Simulation summary

[DFT-HSE06] La1 P4 Sn3 [Pm-3m, cubic] (remark: doubtful): average DOS within approximately ±0.4 eV of the Fermi level = 0.279 states/eV per atom
[vdW-DF-cx] Ge1 Ti1 Y1 [P4/nmm, tetragonal]: average DOS within approximately ±0.4 eV of the Fermi level = 1.070 states/eV per atom
[HISS] ordered Ba2Zn0.25Cd0.75 [C2/m, monoclinic]: average DOS within approximately ±0.4 eV of the Fermi level = 0.874 states/eV per atom, alloy formation enthalpy from the I4/mmm parent compounds Ba2Zn and Ba2Cd = 2.252 meV/atom
[DFT (LDA)] WPt4 [I4/m]: average DOS within approximately ±0.4 eV of the Fermi level = 0.808 states/eV per atom
[DFT (LDA)] As2 Bi1 Sb1 Ti2 [Cm, monoclinic]: average DOS within approximately ±0.4 eV of the Fermi level = 0.365 states/eV per atom, alloy formation enthalpy from the Fmm2 parent compounds Ti2BiSb3 and Ti2BiAs3 = 9.395 meV/atom
[DFT-r2SCAN] In3VNi2Se6 [P-62m]: average DOS within approximately ±0.4 eV of the Fermi level = 0.708 states/eV per atom, maximum phonon frequency at Γ (simulation cell) = 305.1 cm^-1
[DFT-HSE06] In1 Nb1 Rh2 Ta1 [Cmcm, orthorhombic]: average DOS within approximately ±0.4 eV of the Fermi level = 0.443 states/eV per atom, isotropic shear modulus μ (Hill approximation) = 60.06 GPa, polycrystalline Young's modulus (Hill) = 162.0 GPa, maximum phonon frequency at Γ (simulation cell) = 264.8 cm^-1, alloy formation enthalpy from the I4/mmm parent compounds Ta2Rh2In and Nb2Rh2In = -1.166 meV/atom, Poisson's ratio (Voigt–Reuss–Hill average) = 0.349
[DFT-PBEsol] Ba1 Na2 [P6_3/mmc, hexagonal]: average DOS within approximately ±0.4 eV of the Fermi level = 0.822 states/eV per atom, isotropic shear modulus μ (Hill approximation) = 6.03 GPa, polycrystalline Young's modulus (Hill) = 14.81 GPa, c11 = 17.56 GPa, c12 = 5.94 GPa, c13 = 4.21 GPa
[vdW-DF3-opt2] Ge2 Ta1 [I4/mcm, tetragonal]: average DOS within approximately ±0.4 eV of the Fermi level = 0.599 states/eV per atom
[r2SCAN+SOC] Cd3 Hg4 Mg4 Zn1 [P-43m, cubic], fixed Mg4ZnCd3In4 cell: average DOS within approximately ±0.4 eV of the Fermi level = 0.382 states/eV per atom
[DFT-r2SCAN] Al1 B1 In2 Sb4 [P-42m, tetragonal]: average DOS within approximately ±0.4 eV of the Fermi level = 0.068 states/eV per atom, maximum phonon frequency at Γ (simulation cell) = 446.7 cm^-1
[DFT-r2SCAN] WF5 [C2/c]: average DOS within approximately ±0.4 eV of the Fermi level = 0.547 states/eV per atom
[HSEsol] YScPt4Zn6 [Immm]: average DOS within approximately ±0.4 eV of the Fermi level = 0.400 states/eV per atom
[MS-B86bl] Mo1 Nb1 Ni4 Si6 [Pm, monoclinic]: average DOS within approximately ±0.4 eV of the Fermi level = 0.378 states/eV per atom
[HSE06+D3(BJ)] Nb3 S8 Sn1 [P-3m1, trigonal]: average DOS within approximately ±0.4 eV of the Fermi level = 0.385 states/eV per atom, isotropic shear modulus μ (Hill approximation) = 35.99 GPa, polycrystalline Young's modulus (Hill) = 84.00 GPa, c11 = 130.8 GPa, c12 = 1.71 GPa, c13 = 17.27 GPa
[r2SCAN-L] BaSi2 [P63/mmc], on the lattice of SrSi2: average DOS within approximately ±0.4 eV of the Fermi level = 0.308 states/eV per atom
[OFR2] Ta3HfV2C6 [P4mm]: average DOS within approximately ±0.4 eV of the Fermi level = 0.461 states/eV per atom
[DFT-PBEsol] As5 Ga1 In6 N2 [R3m, rhombohedral]: average DOS within approximately ±0.4 eV of the Fermi level = 0.107 states/eV per atom
[DFT-HSE06] Mg1 Ni2 Zr1 [Immm, orthorhombic]: average DOS within approximately ±0.4 eV of the Fermi level = 0.561 states/eV per atom
[HISS] Sr4BiMoH4 [Cmmm]: average DOS within approximately ±0.4 eV of the Fermi level = 0.139 states/eV per atom, spin polarisation of the electronic states near the Fermi level = 18.00 %, maximum phonon frequency at Γ (simulation cell) = 1008 cm^-1, maximum site-projected spin moment = 4.546 μ_B
[vdW-DF3-opt2] Al3 As1 N2 [P3m1, trigonal], fixed Al3N2P cell: average DOS within approximately ±0.4 eV of the Fermi level = 0.146 states/eV per atom
[rVV10] Pt2 S4 Se1 Ta1 Te1 [Cm, monoclinic]: average DOS within approximately ±0.4 eV of the Fermi level = 0.305 states/eV per atom, isotropic shear modulus μ (Hill approximation) = 25.30 GPa, polycrystalline Young's modulus (Hill) = 63.84 GPa, maximum phonon frequency at Γ (simulation cell) = 364.2 cm^-1, alloy formation enthalpy from the Cm parent compounds TaPt2Se5Te and TaPt2S5Te = -17.27 meV/atom, Poisson's ratio (Voigt–Reuss–Hill average) = 0.262
[vdW-DF2] rock-salt InN [Fm-3m]: average DOS within approximately ±0.4 eV of the Fermi level = 0.316 states/eV per atom
[PBEsol+SOC] La1 Pt3 Rh2 [Cmmm, orthorhombic]: average DOS within approximately ±0.4 eV of the Fermi level = 0.822 states/eV per atom
[rMS-RPBEl] TiAg [P-6m2], 3 + 3 superlattice: average DOS within approximately ±0.4 eV of the Fermi level = 0.851 states/eV per atom
[r2SCAN+SOC] Ga3 Si5 Zr4 [Cm, monoclinic]: average DOS within approximately ±0.4 eV of the Fermi level = 0.339 states/eV per atom
[optB88-vdW] Al3 Mo3 Nb1 Ta2 Ti3 [Cmm2, orthorhombic]: average DOS within approximately ±0.4 eV of the Fermi level = 0.566 states/eV per atom
[DFT-PBEsol] Si1 Zr2 [I4/mcm, tetragonal]: average DOS within approximately ±0.4 eV of the Fermi level = 0.586 states/eV per atom, maximum phonon frequency at Γ (simulation cell) = 339.1 cm^-1
[rVV10] ScZrAg4 [P4/mmm]: average DOS within approximately ±0.4 eV of the Fermi level = 0.515 states/eV per atom
[DFT (LDA)] Mo1 V1 [Cmmm, orthorhombic]: average DOS within approximately ±0.4 eV of the Fermi level = 0.923 states/eV per atom
[DFT (LDA)] Ir2CrGaO8 [Immm]: average DOS within approximately ±0.4 eV of the Fermi level = 0.412 states/eV per atom, spin polarisation of the electronic states near the Fermi level = 10.43 %, maximum site-projected spin moment = 1.840 μ_B
[r2SCAN+D3(BJ)] S5 Se5 Sn2 Ti3 [P3m1, trigonal], pressure: 2 GPa: average DOS within approximately ±0.4 eV of the Fermi level = 0.225 states/eV per atom